{"compound": "IrNiCuS₄", "space_group": "Imma", "system": "Mn substitutional on Ni, 1 in every 4 substituted", "method": "HSE", "DOS within ~0.4 eV of EF [states/eV per atom]": 0.259, "spin polarization around the Fermi energy [%]": 56.91, "total spin magnetic moment of the cell [Bohr magnetons]": 3.005, "maximum spin magnetic moment on a single atom [Bohr magnetons]": 3.420}
{"compound": "Co6AlGe", "space_group": "P4/mmm", "method": "r²SCAN", "DOS within ~0.4 eV of EF [states/eV per atom]": 0.597, "spin polarization around the Fermi energy [%]": -45.79, "maximum spin magnetic moment on a single atom [Bohr magnetons]": 1.895}